Computed values

Compound & Space group & System & Method & Result \\
\hline
Pt$_{3}$Pb$_{7}$ & Im$\bar{3}$m, cubic & - & r²SCAN-L & electronic density of states near the Fermi level (within about 0.4 eV) 0.499 states/eV per atom \\
FrPbCO$_{3}$F & P$\bar{6}$m2, hexagonal & (11$\bar{2}$0) surface plane, 5.4 Å thin film & PET-MAD-S 1.6 (machine-learned potential) & surface energy σ 0.21 J/m² \\